{"formula": "LiO2Y", "sg": "R-3m", "xc": "r²SCAN", "net magnetic moment μ [Bohr magnetons per atom]": 0.0}